Simulation summary

DFT (r2SCAN) gives V_O with NH added, near the amorphous HfO2/amorphous InGaZn4O7 interface (distance from interface 1 into the amorphous HfO2: 0.2 Å) (remark: one site in one model; one charge is only metastable; the glass itself may hold the carrier; the passivant doesn't stay bonded at the defect; includes a wider rearrangement of the stack; the same calculation in HSE06 missed its lab check) a defect level (+4/+3) above EV of a-InGaZn4O7 of 0.13 eV, a defect level (+3/+2) above EV of a-InGaZn4O7 of 1.44 eV and a defect level (+2/+1) above EV of a-InGaZn4O7 of 1.82 eV.

HISS gives near-interface oxygen vacancy in a-Al2O3/a-InGaZn4O7 (distance to interface 1 = 0.7 Å, in a-Al2O3, nearest neighbors 2 × Al, 1 × Zn) (remark: one site in one model; one charge is only metastable; includes a wider rearrangement of the stack; not converged with the cell's size; a lower structure may be missing; the same calculation in HSE06 missed its lab check) a defect level (+2/+1) above EV of a-InGaZn4O7 of 4.59 eV and a defect level (+2/0) above EV of a-InGaZn4O7 of 3.84 eV.